Formula & Space group & System & Theory & Remark & Result \\
\hline
tetragonal NbTiO4 & I-4m2, #119 & - & LDA & - & electronic DOS in a window of about ±0.2 eV centered on the Fermi energy 0.644 states/eV per atom; spin polarization around the Fermi energy 34.08 %; highest spin magnetic moment among all atomic sites 0.278 μB \\
orthorhombic TiSi & Cmmm, #65 & - & BLYP & - & electronic DOS in a window of about ±0.2 eV centered on the Fermi energy 0.535 states/eV per atom \\
orthorhombic WTa2CN2 & Amm2, #38 & (010)-oriented surface, 7.3 Å film & vdW-DF & - & electronic DOS in a window of about ±0.2 eV centered on the Fermi energy 0.483 states/eV per atom \\
α-Ta & - & - & BLYP & - & electronic DOS in a window of about ±0.2 eV centered on the Fermi energy 1.458 states/eV per atom; ⟨vF⟩ 5.616 10⁵ m/s \\
orthorhombic Mo2W & Fmmm, #69 & (001)-oriented surface, 20.2 Å film & PBEsol & - & electronic DOS in a window of about ±0.2 eV centered on the Fermi energy 0.714 states/eV per atom \\
AuCu3-type In3Sc & Pm-3m, #221 & (111)-oriented surface, 5.1 Å film & PBEsol & doubtful & electronic DOS in a window of about ±0.2 eV centered on the Fermi energy 0.980 states/eV per atom \\
hexagonal CrMo3N4 & P-6m2, #187 & (11-20)-oriented surface, 5.6 Å film & PBEsol & doubtful & electronic DOS in a window of about ±0.2 eV centered on the Fermi energy 0.605 states/eV per atom \\
tetragonal Sn2Co & I4/mcm, #140 & (101)-oriented surface, 4.1 Å film & PBEsol & - & electronic DOS in a window of about ±0.2 eV centered on the Fermi energy 1.016 states/eV per atom \\
NiAl2 & P-3m1 & - & LDA (VWN) & - & electronic DOS in a window of about ±0.2 eV centered on the Fermi energy 0.416 states/eV per atom \\
cubic BiTl & F-43m, #216 & (110)-oriented surface, 19.4 Å film & rVV10 & doubtful: the cells may differ in a second way, such as a distortion that only some of them made, so their differences needn't come from the stated change & electronic DOS in a window of about ±0.2 eV centered on the Fermi energy 0.209 states/eV per atom \\
FeB-type ZrSi & - & (001)-oriented surface, 7.9 Å film & PBEsol & - & electronic DOS in a window of about ±0.2 eV centered on the Fermi energy 0.859 states/eV per atom \\
monoclinic BaSb2 & C2/m, #12 & (010)-oriented surface, 10.3 Å film & PBE & - & electronic DOS in a window of about ±0.2 eV centered on the Fermi energy 0.627 states/eV per atom \\